DFT results

Formula  Symmetry  Method  Total magnetic moment per atom [Bohr magnetons per atom]
Li2CoFeO4  P2/m  DFT (r2SCAN)  0.00
CrTc3O6  P1  r2SCAN+U  0.10